Compound; Symmetry; Case; Theory; Result
Ag2Al(010); Cm; 7.3-Å-thick slab; DFT (LDA); workfunction 4.40 eV
Mn2Ga; Fmmm; -; HISS; "density of electronic states g(E) within roughly 0.4 eV on either side of the Fermi level 0.231 states/eV per atom; spin polarization near the Fermi level 15.61 %; largest local magnetic moment (spin contribution) 4.235 Bohr magnetons"